Calculated properties

Calculations on gaseous Al(O2CH) (name: (formato)aluminium) with G0W0@ωB97X-D3(BJ)//ωB97X-D3(BJ) (remark: not checked against measurements) yield a binding energy of the occupied level numbered 2 from the HOMO, degenerate sets counted once of 12.3 eV, a binding energy of the occupied level numbered 3 from the HOMO, degenerate sets counted once of 14.0 eV, a binding energy of the occupied level numbered 4 from the HOMO, degenerate sets counted once of 16.1 eV, a binding energy of the occupied level numbered 5 from the HOMO, degenerate sets counted once of 16.9 eV, a binding energy of the occupied level numbered 6 from the HOMO, degenerate sets counted once of 17.7 eV and a binding energy of the occupied level numbered 7 from the HOMO, degenerate sets counted once of 21.2 eV.

Calculations on gaseous SrF2 (name: strontium difluoride) with G0W0@ωB97X-D3(BJ)//ωB97X-D3(BJ) (remark: not checked against measurements) yield a binding energy of the occupied level numbered 2 from the HOMO, degenerate sets counted once of 12.1 eV, a binding energy of the occupied level numbered 3 from the HOMO, degenerate sets counted once of 12.6 eV and a binding energy of the occupied level numbered 4 from the HOMO, degenerate sets counted once of 32.7 eV.

Calculations on gaseous GaMe2(NCO) (name: (isocyanato)dimethylgallium) with G0W0@ωB97X-D3(BJ)//ωB97X-D3(BJ) (remark: not checked against measurements) yield a binding energy of the occupied level numbered 2 from the HOMO, degenerate sets counted once of 10.7 eV, a binding energy of the occupied level numbered 3 from the HOMO, degenerate sets counted once of 11.2 eV, a binding energy of the occupied level numbered 4 from the HOMO, degenerate sets counted once of 12.7 eV, a binding energy of the occupied level numbered 5 from the HOMO, degenerate sets counted once of 14.5 eV, a binding energy of the occupied level numbered 6 from the HOMO, degenerate sets counted once of 15.2 eV and a binding energy of the occupied level numbered 7 from the HOMO, degenerate sets counted once of 16.5 eV.

Calculations on gaseous SnH3(CF3) (name: trihydrido(trifluoromethyl)tin) with G0W0@ωB97X-D3(BJ)//ωB97X-D3(BJ) (remark: not checked against measurements) yield a binding energy of the occupied level numbered 2 from the HOMO, degenerate sets counted once of 12.6 eV, a binding energy of the occupied level numbered 3 from the HOMO, degenerate sets counted once of 15.0 eV, a binding energy of the occupied level numbered 4 from the HOMO, degenerate sets counted once of 15.6 eV, a binding energy of the occupied level numbered 5 from the HOMO, degenerate sets counted once of 16.6 eV, a binding energy of the occupied level numbered 6 from the HOMO, degenerate sets counted once of 17.1 eV and a binding energy of the occupied level numbered 7 from the HOMO, degenerate sets counted once of 19.6 eV.

With G0W0@ωB97X-D3(BJ)//ωB97X-D3(BJ), we obtain for gaseous ZnMe(CH2SiMe3) (name: methyl(trimethylsilylmethyl)zinc) (remark: not checked against measurements) a binding energy of the occupied level numbered 2 from the HOMO, degenerate sets counted once of 10.7 eV, a binding energy of the occupied level numbered 3 from the HOMO, degenerate sets counted once of 11.6 eV, a binding energy of the occupied level numbered 4 from the HOMO, degenerate sets counted once of 13.2 eV, a binding energy of the occupied level numbered 5 from the HOMO, degenerate sets counted once of 13.4 eV, a binding energy of the occupied level numbered 6 from the HOMO, degenerate sets counted once of 13.5 eV and a binding energy of the occupied level numbered 7 from the HOMO, degenerate sets counted once of 13.8 eV.

Calculations on gaseous SnMe3Et (name: ethyltrimethyltin) with G0W0@ωB97X-D3(BJ)//ωB97X-D3(BJ) (remark: not checked against measurements) yield a binding energy of the occupied level numbered 2 from the HOMO, degenerate sets counted once of 10.0 eV, a binding energy of the occupied level numbered 3 from the HOMO, degenerate sets counted once of 12.5 eV, a binding energy of the occupied level numbered 4 from the HOMO, degenerate sets counted once of 12.9 eV, a binding energy of the occupied level numbered 5 from the HOMO, degenerate sets counted once of 13.7 eV, a binding energy of the occupied level numbered 6 from the HOMO, degenerate sets counted once of 14.0 eV and a binding energy of the occupied level numbered 7 from the HOMO, degenerate sets counted once of 14.3 eV.

Calculations on gaseous MgCp(SiMe3) (name: (cyclopentadienyl)(trimethylsilyl)magnesium) with G0W0@ωB97X-D3(BJ)//ωB97X-D3(BJ) (remark: not checked against measurements) yield a binding energy of the occupied level numbered 2 from the HOMO, degenerate sets counted once of 8.9 eV, a binding energy of the occupied level numbered 3 from the HOMO, degenerate sets counted once of 10.4 eV, a binding energy of the occupied level numbered 4 from the HOMO, degenerate sets counted once of 13.1 eV, a binding energy of the occupied level numbered 5 from the HOMO, degenerate sets counted once of 13.3 eV, a binding energy of the occupied level numbered 6 from the HOMO, degenerate sets counted once of 13.8 eV and a binding energy of the occupied level numbered 7 from the HOMO, degenerate sets counted once of 13.9 eV.

With G0W0@ωB97X-D3(BJ)//ωB97X-D3(BJ), we obtain for gaseous ZnMe2(PH3) (name: dimethyl(phosphine)zinc) (remark: not checked against measurements) a binding energy of the occupied level numbered 2 from the HOMO, degenerate sets counted once of 9.8 eV, a binding energy of the occupied level numbered 3 from the HOMO, degenerate sets counted once of 11.9 eV, a binding energy of the occupied level numbered 4 from the HOMO, degenerate sets counted once of 12.9 eV, a binding energy of the occupied level numbered 5 from the HOMO, degenerate sets counted once of 13.3 eV, a binding energy of the occupied level numbered 6 from the HOMO, degenerate sets counted once of 14.3 eV and a binding energy of the occupied level numbered 7 from the HOMO, degenerate sets counted once of 14.3 eV.

With G0W0@ωB97X-D3(BJ)//ωB97X-D3(BJ), we obtain for gaseous Ga(OEt)3 (name: triethoxogallium) (remark: not checked against measurements) a binding energy of the occupied level numbered 2 from the HOMO, degenerate sets counted once of 10.7 eV, a binding energy of the occupied level numbered 3 from the HOMO, degenerate sets counted once of 10.9 eV, a binding energy of the occupied level numbered 4 from the HOMO, degenerate sets counted once of 11.5 eV, a binding energy of the occupied level numbered 5 from the HOMO, degenerate sets counted once of 13.3 eV, a binding energy of the occupied level numbered 6 from the HOMO, degenerate sets counted once of 13.7 eV and a binding energy of the occupied level numbered 7 from the HOMO, degenerate sets counted once of 14.3 eV.

With G0W0@ωB97X-D3(BJ)//ωB97X-D3(BJ), we obtain for gaseous Al(nBu)Cl2 (name: butyldichloroaluminium) (remark: not checked against measurements) a binding energy of the occupied level numbered 2 from the HOMO, degenerate sets counted once of 11.7 eV, a binding energy of the occupied level numbered 3 from the HOMO, degenerate sets counted once of 11.9 eV, a binding energy of the occupied level numbered 4 from the HOMO, degenerate sets counted once of 12.3 eV, a binding energy of the occupied level numbered 5 from the HOMO, degenerate sets counted once of 12.5 eV, a binding energy of the occupied level numbered 6 from the HOMO, degenerate sets counted once of 13.0 eV and a binding energy of the occupied level numbered 7 from the HOMO, degenerate sets counted once of 13.2 eV.

Calculations on gaseous SbH2F (name: fluorodihydridoantimony) with G0W0@ωB97X-D3(BJ)//ωB97X-D3(BJ) (remark: not checked against measurements) yield a binding energy of the occupied level numbered 2 from the HOMO, degenerate sets counted once of 12.4 eV, a binding energy of the occupied level numbered 3 from the HOMO, degenerate sets counted once of 14.4 eV, a binding energy of the occupied level numbered 4 from the HOMO, degenerate sets counted once of 14.8 eV, a binding energy of the occupied level numbered 5 from the HOMO, degenerate sets counted once of 19.2 eV and a binding energy of the occupied level numbered 6 from the HOMO, degenerate sets counted once of 35.4 eV.

With G0W0@ωB97X-D3(BJ)//ωB97X-D3(BJ), we obtain for gaseous TeOCl2 (name: dichlorooxotellurium) (remark: not checked against measurements) a binding energy of the occupied level numbered 2 from the HOMO, degenerate sets counted once of 11.3 eV, a binding energy of the occupied level numbered 3 from the HOMO, degenerate sets counted once of 11.9 eV, a binding energy of the occupied level numbered 4 from the HOMO, degenerate sets counted once of 12.2 eV, a binding energy of the occupied level numbered 5 from the HOMO, degenerate sets counted once of 12.7 eV, a binding energy of the occupied level numbered 6 from the HOMO, degenerate sets counted once of 13.8 eV and a binding energy of the occupied level numbered 7 from the HOMO, degenerate sets counted once of 14.5 eV.

With G0W0@ωB97X-D3(BJ)//ωB97X-D3(BJ), we obtain for gaseous AlCl2(OSiH3) (name: dichloro(siloxo)aluminium) (remark: not checked against measurements) a binding energy of the occupied level numbered 2 from the HOMO, degenerate sets counted once of 12.0 eV, a binding energy of the occupied level numbered 3 from the HOMO, degenerate sets counted once of 12.4 eV, a binding energy of the occupied level numbered 4 from the HOMO, degenerate sets counted once of 12.8 eV, a binding energy of the occupied level numbered 5 from the HOMO, degenerate sets counted once of 12.9 eV, a binding energy of the occupied level numbered 6 from the HOMO, degenerate sets counted once of 13.6 eV and a binding energy of the occupied level numbered 7 from the HOMO, degenerate sets counted once of 14.4 eV.

With G0W0@ωB97X-D3(BJ)//ωB97X-D3(BJ), we obtain for gaseous AlH(OH2) (name: aquahydridoaluminium) (remark: not checked against measurements; a structure keeps a stray imaginary mode) a binding energy of the occupied level numbered 2 from the HOMO, degenerate sets counted once of 11.5 eV, a binding energy of the occupied level numbered 3 from the HOMO, degenerate sets counted once of 14.5 eV, a binding energy of the occupied level numbered 4 from the HOMO, degenerate sets counted once of 17.5 eV, a binding energy of the occupied level numbered 5 from the HOMO, degenerate sets counted once of 20.9 eV and a binding energy of the occupied level numbered 6 from the HOMO, degenerate sets counted once of 34.2 eV.

Calculations on gaseous In(OEt)3 (name: triethoxoindium) with G0W0@ωB97X-D3(BJ)//ωB97X-D3(BJ) (remark: not checked against measurements) yield a binding energy of the occupied level numbered 2 from the HOMO, degenerate sets counted once of 10.2 eV, a binding energy of the occupied level numbered 3 from the HOMO, degenerate sets counted once of 10.4 eV, a binding energy of the occupied level numbered 4 from the HOMO, degenerate sets counted once of 11.1 eV, a binding energy of the occupied level numbered 5 from the HOMO, degenerate sets counted once of 13.0 eV, a binding energy of the occupied level numbered 6 from the HOMO, degenerate sets counted once of 13.4 eV and a binding energy of the occupied level numbered 7 from the HOMO, degenerate sets counted once of 14.1 eV.

With G0W0@ωB97X-D3(BJ)//ωB97X-D3(BJ), we obtain for gaseous MgF(NH2) (name: amidofluoromagnesium) (remark: not checked against measurements) a binding energy of the occupied level numbered 2 from the HOMO, degenerate sets counted once of 12.9 eV, a binding energy of the occupied level numbered 3 from the HOMO, degenerate sets counted once of 13.4 eV, a binding energy of the occupied level numbered 4 from the HOMO, degenerate sets counted once of 14.2 eV, a binding energy of the occupied level numbered 5 from the HOMO, degenerate sets counted once of 15.7 eV, a binding energy of the occupied level numbered 6 from the HOMO, degenerate sets counted once of 25.4 eV and a binding energy of the occupied level numbered 7 from the HOMO, degenerate sets counted once of 34.3 eV.